{"formula": "rhombohedral Eu₇Er₈NbTe₁₆", "sg": "#166", "xc": "r2SCAN+rVV10", "volume [Å³/atom]": 30}
{"formula": "rhombohedral Y₆UO₁₂", "sg": "#148", "xc": "r²SCAN", "electronic dielectric permittivity εel (r2SCAN meta-GGA)": 4.15}